Crystal	Space group	Theory	Volume [Å³/atom]
Sr6CdZr(BO3)6	R-3	r²SCAN	12.6